DFT results

* tetragonal BaPt2Sb2 (P4/nmm): DFT-r2SCAN E_form -0.89 eV atom⁻¹
* tetragonal CoMgRh2 (P4/mmm): DFT-r2SCAN E_form -0.23 eV atom⁻¹
* monoclinic HfLi2O4Rb2 (C2/m): DFT-r2SCAN E_form -2.44 eV atom⁻¹
* monoclinic K3Np2S6Ti (C2/m): DFT-r2SCAN E_form -1.82 eV atom⁻¹